DFT results

InGaN2 (I-42d) was studied in r²SCAN+rVV10, where its volume equals 13 A^3/atom.